Computed values

compound  system  theory  remark  ⁷¹Ga quadrupolar coupling constant C_Q [MHz]
a-InGaZnO$_4$ obtained at a quenching rate of 270 K ps⁻¹  Ga atom (bonded to 4 O; 2.74 Å from the defect) at an O vacancy holding one H (charge +1; as H on metal; the missing O was bonded to 2 In and 2 Zn; nearest metals Zn at 1.8 Å, Zn at 1.8 Å, In at 2.6 Å, In at 2.7 Å and Ga at 2.8 Å)  HSE06 on r2SCAN geometries  such values missed their lab check; a learned potential made the glass  -12.3